Calculated properties

| compound | space group | case | functional | work function φ [eV] |
|---|---|---|---|---|
| Zr2C (dizirconium carbide) | No. 166 | (10-11) face, 11.3-Å-thick slab | HSE06 hybrid DFT | 3.01 |
| NiAu5 | - | film, in (100) orientation,, approximately 13 Å in thickness, {100}-oriented in the parent tetragonal frame, silver in place of the outermost gold | MGGAC | 4.33 |
| AgCu5 | No. 65 | (010) face, 21.9-Å-thick slab | DFT-LDA | 4.64 |
| VNbO4 | No. 12 | (001) face, 6.2-Å-thick slab | PBEsol+SOC | 3.97 |
| CoRhAs2 | No. 11 | (010) face, 7.0-Å-thick slab | r2SCAN meta-GGA | 5.25 |
| MgScZr2 | - | film, in (110) orientation,, thickness ≈ 9 Å, Li substituted for the outermost Mg | vdW-DF2 | 2.84 |
| V2TiO5 | Cmcm | (001) surface, 14.6 Å film | GGA-PBEsol | 3.83 |
| μ-Nb6Ni7 | - | (10-11) face, 12.4-Å-thick slab | HISS | 4.13 |